Computed values

RuPtO4 in Cmmm, +1.2% biaxial strain in the (001) plane by SevenNet-0 (machine-learned potential) => strain energy Es 2.158 meV/atom, average in-plane stress (σxx + σyy)/2 (tensile > 0) 2.663 GPa
PbSnSSe in R3m, rhombohedral, +2.4% biaxial strain in the (0001) plane, other dimensions held by PBE0-1/3 (remark: doubtful: a control may not isolate what it is meant to, or may not be quite as described) => strain energy Es 8.684 meV/atom, average in-plane stress (σxx + σyy)/2 (tensile > 0) 2.468 GPa
L12 Pd3Sn in Pm-3m, +1.5% biaxial strain in the (111) plane, other dimensions held by DFT (r2SCAN) => strain energy Es 8.093 meV/atom, average in-plane stress (σxx + σyy)/2 (tensile > 0) 5.135 GPa
hexagonal tungsten carbide in P-6m2, hexagonal, +2.25% shear strain between [0001] and [11-20] by MACE-MPA-0 (machine-learned potential) => strain energy Es 3.746 meV/atom, shear stress τ 5.195 GPa
NaRuF6 in R-3, rhombohedral, +1% biaxial strain in the (0001) plane, other dimensions held by PET-OMat-S (machine-learned potential) (remark: doubtful: it relaxed to a cell whose proportions differ from the given one's by over 8%) => strain energy Es 0.069 meV/atom, average in-plane stress (σxx + σyy)/2 (tensile > 0) 0.131 GPa
Zn3S2Se in R3m, rhombohedral, +3% biaxial strain in the (0001) plane by SevenNet-l3i5+D3(BJ) (machine-learned potential) => strain energy Es 14.74 meV/atom, average in-plane stress (σxx + σyy)/2 (tensile > 0) 3.673 GPa
rhombohedral KNbO3 in R3m, +1.5% shear strain between [11-20] and [1-100] by DFT (PBEsol) => strain energy Es 0.641 meV/atom, shear stress τ 1.070 GPa
In2Ga3P3As2 in R3m, rhombohedral, +0.5% biaxial strain in the (11-20) plane by MACE-MPA-0+D3(BJ) (machine-learned potential) => strain energy Es 0.494 meV/atom, average in-plane stress (σxx + σyy)/2 (tensile > 0) 0.665 GPa
CN in Pnnm, +1.6% biaxial strain in the (010) plane by DFT (PBEsol) => strain energy Es 9.416 meV/atom, average in-plane stress (σxx + σyy)/2 (tensile > 0) 15.46 GPa
Pd2In3 in P-3m1, trigonal, -2.4% biaxial strain in the (0001) plane by SCAN (remark: doubtful: the k-mesh, or the interpolation on it, may be too coarse) => strain energy Es 17.23 meV/atom, average in-plane stress (σxx + σyy)/2 (tensile > 0) -5.675 GPa
Ag3VTe4 in P-43m, cubic, +1% biaxial strain in the (110) plane by DFT (r2SCAN) => strain energy Es 0.616 meV/atom, average in-plane stress (σxx + σyy)/2 (tensile > 0) 0.299 GPa
moissanite-6H (silicon carbide), +0.5% biaxial strain in the (10-10) plane by DFT (PBEsol) => strain energy Es 0.876 meV/atom, average in-plane stress (σxx + σyy)/2 (tensile > 0) 2.694 GPa
Ga4PAsSb2 in Pmm2, +1.5% uniaxial strain along [010] by AM05 => strain energy Es 1.560 meV/atom, uniaxial tensile stress (negative in compression) 1.332 GPa
zinc-blende CdSe in F-43m, +2% uniaxial strain along [110], other dimensions held by mBEEF => strain energy Es 1.970 meV/atom, uniaxial tensile stress (negative in compression) 1.516 GPa
InGa3P3As in R3m, rhombohedral, -1% biaxial strain in the (0001) plane by DFT (PBEsol) => strain energy Es 2.270 meV/atom, average in-plane stress (σxx + σyy)/2 (tensile > 0) -1.679 GPa
HgZn3SeTe3 in Pmm2, orthorhombic, +3.38% shear strain between [100] and [010] by Stillinger-Weber (force field) => strain energy Es 1.676 meV/atom, shear stress τ 0.567 GPa
FeSi-type RuSi in P213, -3% biaxial strain in the (111) plane by DFT (r2SCAN) => strain energy Es 36.97 meV/atom, average in-plane stress (σxx + σyy)/2 (tensile > 0) -15.52 GPa
BaSiO3 in R-3m, -4.5% uniaxial strain along [1-100], other dimensions held by r2SCAN+D4 => strain energy Es 23.57 meV/atom, uniaxial tensile stress (negative in compression) -15.11 GPa
B3 aluminum phosphide, +3% biaxial strain in the (111) plane by DFT (r2SCAN) => strain energy Es 22.17 meV/atom, average in-plane stress (σxx + σyy)/2 (tensile > 0) 5.518 GPa
Zn2CdHgS3Se in Amm2, orthorhombic, +2.25% biaxial strain in the (100) plane by DFT (r2SCAN) => strain energy Es 8.186 meV/atom, average in-plane stress (σxx + σyy)/2 (tensile > 0) 2.488 GPa
InAl4N2P3 in R3m, rhombohedral, +2% biaxial strain in the (10-10) plane by SevenNet-l3i5 (machine-learned potential) => strain energy Es 5.712 meV/atom, average in-plane stress (σxx + σyy)/2 (tensile > 0) 2.688 GPa
B3 magnesium selenide, +2.4% biaxial strain in the (001) plane, other dimensions held by WC => strain energy Es 9.606 meV/atom, average in-plane stress (σxx + σyy)/2 (tensile > 0) 2.286 GPa
Ge2N2O in Cmc21, orthorhombic, +2% uniaxial strain along [010] by DFT (PBEsol) => strain energy Es 2.426 meV/atom, uniaxial tensile stress (negative in compression) 2.988 GPa
MgZn2O3 in I-4m2, tetragonal, +1% biaxial strain in the (001) plane by PET-OMat-S (machine-learned potential) => strain energy Es 0.845 meV/atom, average in-plane stress (σxx + σyy)/2 (tensile > 0) 1.095 GPa